rev-vdW-DF2 predicts that the reaction Ir(EtCp)(cod)* → Ir(EtCp)* + cod* on Ir(111) precovered with 5.0 O per nm² (1.61 nm² cell, cod: 1,5-cyclooctadiene) (remark: the barrier may be too high, as the path starts above the reactants' lowest state; DFT didn't follow the whole path) has a dTS(Ir-C), breaking bond of 2.05 Å, a magnitude of the imaginary vibrational wavenumber at the saddle point, slab kept rigid of 141 cm⁻¹, a net charge on the adsorbate at the saddle point (Bader partitioning) of 0.52 e and a zero-point vibrational energy correction to the forward reaction barrier of -0.18 eV.